Formula; Space group; System; Theory; Nearest-neighbour distance dNN of Pt (neighbour: As), charge +2 [angstrom]; Displacement of Pt from the lattice site in charge state +2 [angstrom]; Nearest-neighbour distance dNN of Pt (neighbour: As), charge -2 [angstrom]; Displacement of Pt from the lattice site in charge state -2 [angstrom]
luzonite Ga₃AlAs₄; P-43m; substitutional Pt impurity at the Al site, ordered phase of the alloy; r2SCAN; 2.42; 0.07; 2.42; 0.01